Calculated properties

r²SCAN predicts that the thallium lanthanum fluoride TlLaF6 [P21/m] has a density of 7.11 g/cm³, an energy above competing phases of 21 meV/atom and a cohesive energy of 4.65 eV/atom. PBEsol+DMFT at 600 K with a fixed double counting predicts that Heusler Co2ScSn has a magnetic ions' share of the states at the poorer edge of the gap by DMFT, taken as 0 if there is no gap or a wide band sets it of 0.0 %. PBE0 predicts that the lead cadmium fluoride Pb2CdF6 [I4/mmm] has a net moment of 0.0 μB per atom. r²SCAN predicts that TaSiSb [P4/nmm] has a volume of 18 Å³ per atom. r2SCAN+rVV10 predicts that KO6SrTaTc [F-43m] has a calculated least direct gap of 0.90 eV. r2SCAN+U gives the thallium vanadium bromide TlVBr3 [P63/mmc] a density of 5.57 g/cm³ and an energy above competing phases of 12 meV/atom. GGA-PBE gives the strontium copper aluminum silicide SrCuAl2Si [I4mm] a volume of 19 Å³ per atom. r²SCAN predicts that NNdO2V [Pna21] has a density of 6.91 g/cm³ and an energy above competing phases of 37 meV/atom. r2SCAN+rVV10 gives BaPtSi [P213] an energy of formation of -1.1 eV per atom. GGA-PBE predicts that the rubidium iron bromide RbFeBr3 [Amm2] has a net moment of 0.0 μB per atom. r2SCAN+U predicts that CrMnO6SrTh [P-1] has a density of 7.24 g/cm³. r²SCAN gives CrO(OH) [Pnma] an energy of formation of -1.9 eV per atom. In experiments on Cr2O3(H2O) (phase not stated), the formation enthalpy is -360 kcal/mol (298 K). r²SCAN predicts that the molybdenum hydride MoH [Fm-3m] has a calculated band gap of 0.0 eV. GGA-PBE gives intermetallic ZrVW [P-4m2] a shear modulus of 51 GPa and a Young's modulus of 140 GPa. LDA predicts that the barium gadolinium thorium arsenide BaGdThAs3 [P3m1] (compare: mixture) has a volume in LDA of 27.90 Å³ per atom, a formation energy in LDA of -1.364 eV per atom and a largest moment on an atom in LDA of 6.91 μB. r²SCAN gives the strontium nickel nitride Sr2NiN2 [I4/mmm] a net moment of 0.0 μB per atom.